DFT results

WSi<sub>8</sub>As<sub>7</sub>S<sub>8</sub> [P1, #1]
functional: r2SCAN+rVV10
E<sub>f</sub>: -0.21 eV atom⁻¹

(11-20) KGeSb surface [P6<sub>3</sub>mc, #186]
functional: r2SCAN
specific surface energy: 0.49 J/m²

AcPt<sub>2</sub>Al [P6<sub>3</sub>/mmc, #194]
functional: r2SCAN
atomic volume: 22.2 Å^3/atom

Sr<sub>3</sub>Ga<sub>2</sub>O<sub>6</sub> [I4/mmm, #139]
functional: HSEsol
E<sub>f</sub>: -2.57 eV atom⁻¹

(0001) GeAs<sub>4</sub>Te<sub>7</sub> surface [P-3m1, #164]
functional: r2SCAN+D4
specific surface energy: 0.14 J/m²

Lu<sub>24</sub>Cu<sub>23</sub>ScO<sub>72</sub> [P-1, #2]
functional: r2SCAN+U
E<sub>f</sub>: -2.31 eV atom⁻¹

Ga<sub>4</sub>SbAs<sub>3</sub> [P-43m, #215], Ga<sub>i</sub> defect
functional: the study of a defect (r2SCAN+rVV10, against HSE06's band edges)
defect formation energy for a midgap Fermi level, minimized over the allowed atomic chemical potentials: 2.15 eV
interstitial formation energy at mid-gap (elemental reference): 2.15 eV

Y<sub>36</sub>NbW<sub>5</sub>O<sub>72</sub> [P-1, #2]
functional: r2SCAN
theoretical density: 5.79 g/cm³
energy relative to competing phases: 6 meV per atom
atomization energy per atom: 7.13 eV atom⁻¹
density of states at the Fermi level: 0.20 per eV per atom

NaBaSn [Imm2, #44]
functional: r2SCAN+rVV10
bulk modulus: 25 GPa

CeRh<sub>2</sub>Au [Fm-3m, #225]
functional: r2SCAN
E<sub>f</sub>: -0.55 eV atom⁻¹

Ca2CdZn2Se5 [I-4m2]
functional: r2SCAN+rVV10
E<sub>f</sub>: -1.22 eV atom⁻¹

NaGdTiO<sub>4</sub> [Pbcm, #57]
functional: r2SCAN+U
atomic volume: 12.7 Å^3/atom